Compound; Space group; System; Method; Result
ILaTl; -; 2D sheet; HISS; "calculated widest gap near the Fermi level 0.717 eV; calculated gap between filled and empty levels 0.717 eV"
CdCl3Fr; P63/mmc; Cl-site Te, on 1 of 18 sublattice sites; hybrid DFT (HSE06); "calculated widest gap near the Fermi level 2.251 eV; calculated gap between filled and empty levels 1.506 eV; net spin moment of the cell 1 μB; largest spin moment on one atom 0.606 μB"
Cd3Zn3SSe5; P3m1; In substituting for Cd (site 3 of 3), 1 in 9; DFT (r2SCAN); "calculated widest gap near the Fermi level 0.892 eV; calculated gap between filled and empty levels 0.000 eV"
thallium(I) oxide; R-3m; Tl-site Hg (site 2 of 2), on 1 of 16 sublattice sites; hybrid DFT (HSE06); "calculated widest gap near the Fermi level 0.632 eV; calculated gap between filled and empty levels 0.000 eV"